transition-state theory on HSE06-D3(BJ)//r2SCAN+rVV10 predicts that Mo(CO)6 adsorbed on a full inhibitor layer of pivalic acid (bound by tBuCOOH + OH* → C5H9O2* + H2O; 2.8 per nm²), less one molecule per cell, on amorphous SiO₂ surface with an OH density of 4.1 nm⁻² (1.45 nm² cell, gas at 10 Pa) (remark: not checked against measurements; one patch of a glass that a learned potential made; the slab has a lower form; with estimated vibrations) has a log10 of the equilibrium fractional coverage by the intact molecule at 250 °C, ignoring reactions of -6.2.